crystal  case  theory  Mo-I internuclear distance for the bond broken in going from reactants to products [angstrom]  MBO of the Mo–I bond that breaks in the reaction  Al-C internuclear distance for the bond broken in going from reactants to products [angstrom]  MBO of the Al–C bond that breaks in the reaction  molybdenum–carbon distance for the bond that the reaction forms [angstrom]  Mayer bond order of the new Mo–C bond made by the reaction
product complex for the gas-phase ligand-exchange reaction MoO2I2 + Al(C2H5)3 → MoO2(C2H5)I + Al(C2H5)2I  singlet  ωB97X-D3(BJ)  2.97  0.62  4.15  0.00  2.10  1.08